formula  symmetry  system  functional  remark  d$_{NN}$(Ni–F) at q = 0 [Å]  off-center displacement of Ni (charge state 0) [Å]  d$_{NN}$(Ni–F) at q = -1 [Å]  off-center displacement of Ni (charge state -1) [Å]
rutile MgF$_{2}$  #136  Ni atom occupying a Mg lattice site (NiMg)  DFT-r2SCAN  this charge state isn't settled  2.00  0.00  2.04  0.00